Computed values

crystal & case & functional & remark & result \\
\hline
SiH2I2⁻(g) → SiH2I(g) + I⁻(g) & - & ωB97M-V//ωB97X-D3(BJ) & not checked against measurements & dissociation energy at 0 K 1.24 eV \\
bare C54-TiSi2(001) surface relative to amorphous SiO2 (OH density 4.1 nm⁻²) & initial uptake of HfCl4 after the inhibitor ethanol (100 Pa; a layer with a one-molecule gap in each cell wherever it stays), precursor pressure at the surface 10 Pa & transition-state theory on optB88-vdW//r2SCAN+rVV10 (no better than guessing on published processes) & r2SCAN+rVV10 missed its lab check on sticking probabilities; first steps on ideal surfaces, not a film's selectivity; one patch of a glass that a learned potential made; the limits are for a further step that takes 1 s or no time; the slab has a lower form; this approach missed its lab check on selectivity; uptake on TiSi2(001) is rough & lower limit of log10 of the uptake rate on TiSi2(001) over that on SiO2 (150 °C) -6.1; lower limit of log10 of the uptake rate on TiSi2(001) over that on SiO2 (250 °C) -8.3; lower limit of log10 of the uptake rate on TiSi2(001) over that on SiO2 (350 °C) -9.7; upper limit of log10 of the uptake rate on TiSi2(001) over that on SiO2 (150 °C) 0.0; upper limit of log10 of the uptake rate on TiSi2(001) over that on SiO2 (250 °C) 0.0; upper limit of log10 of the uptake rate on TiSi2(001) over that on SiO2 (350 °C) 0.1 \\
polar orthorhombic (Pca21) Hf0.5Zr0.5O2 with La on 6.25% of the cation sites and compensating vacancies on 1.56% of the O sites & (111) film with εxx = εyy = +3% in the film plane, one quasirandom Hf15Zr15La2O63 supercell, monodomain, index 1 for the long axis, index 3 for the polarization direction relative to fluorite & LDA & not checked against measurements & elastic constant C44 71 GPa; elastic constant C55 44 GPa; elastic constant C66 75 GPa \\
the gas-phase reaction SiCl3(NEtMe) → SiCl2(NEtMe) + Cl & - & CCSD(T)//PBE0-D3(BJ) & - & bond dissociation enthalpy at 298 K 457.6 kJ/mol \\